Simulation summary

Within r²SCAN, Zr₆SrO₂F₂₂ (P6₃mc) is found to have a mean Bader basin volume (Sr) of 18.1 Å³, a mean Bader basin volume (Zr) of 9.2 Å³, a mean Bader basin volume (O) of 12.9 Å³ and a mean Bader basin volume (F) of 12.0 Å³. Within r²SCAN, Y20Ge12C (P2/m) is found to have a mean Bader basin volume (Y) of 18.0 Å³, a mean Bader basin volume (Ge) of 34.9 Å³ and a mean Bader basin volume (C) of 22.4 Å³. Within r2SCAN+U+rVV10, SnCrK₂Br₆ (P2₁/c) is found to have a mean Bader basin volume (K) of 21.4 Å³, a mean Bader basin volume (Cr) of 12.5 Å³, a mean Bader basin volume (Sn) of 23.1 Å³ and a mean Bader basin volume (Br) of 38.3 Å³. VAgCs₂S₄ (Fddd) was studied in r2SCAN+rVV10, where its mean Bader basin volume (Cs) equals 37.8 Å³, its mean Bader basin volume (Ag) equals 21.7 Å³, its mean Bader basin volume (V) equals 9.5 Å³ and its mean Bader basin volume (S) equals 33.7 Å³. Ga₅Pt₃Y₂ (Cmc2₁) was studied in r²SCAN, where its mean Bader basin volume (Y) equals 14.7 Å³, its mean Bader basin volume (Pt) equals 24.6 Å³ and its mean Bader basin volume (Ga) equals 15.3 Å³. Within r²SCAN, CdCs₂Ge (Cmcm) is found to have a mean Bader basin volume (Cs) of 42.6 Å³, a mean Bader basin volume (Cd) of 36.5 Å³ and a mean Bader basin volume (Ge) of 44.8 Å³. Within r2SCAN+rVV10, Tl3Sr2UTe6 (C2/m) is found to have a mean Bader basin volume (Tl) of 32.8 Å³, a mean Bader basin volume (Sr) of 20.6 Å³, a mean Bader basin volume (U) of 22.3 Å³ and a mean Bader basin volume (Te) of 46.1 Å³. β-VO₅P (Pnma) was studied in r²SCAN, where its mean Bader basin volume (V) equals 6.6 Å³, its mean Bader basin volume (P) equals 2.7 Å³ and its mean Bader basin volume (O) equals 14.8 Å³. BiZr₂P (P6₃/mmc) was studied in r²SCAN, where its mean Bader basin volume (Zr) equals 15.1 Å³, its mean Bader basin volume (Bi) equals 33.4 Å³ and its mean Bader basin volume (P) equals 24.4 Å³. NiNbCs₂S₄ (Fddd) was studied in r2SCAN+rVV10, where its mean Bader basin volume (Cs) equals 38.1 Å³, its mean Bader basin volume (Ni) equals 13.3 Å³, its mean Bader basin volume (Nb) equals 14.2 Å³ and its mean Bader basin volume (S) equals 33.6 Å³. Within r²SCAN, Hf3TiIn2C2 (P3m1) is found to have a mean Bader basin volume (Hf) of 14.1 Å³, a mean Bader basin volume (Ti) of 10.6 Å³, a mean Bader basin volume (In) of 27.3 Å³ and a mean Bader basin volume (C) of 14.1 Å³. Zn₂Cu₃Pd₃ (Pmmm) was studied in r²SCAN, where its mean Bader basin volume (Pd) equals 16.1 Å³, its mean Bader basin volume (Cu) equals 11.8 Å³ and its mean Bader basin volume (Zn) equals 11.1 Å³.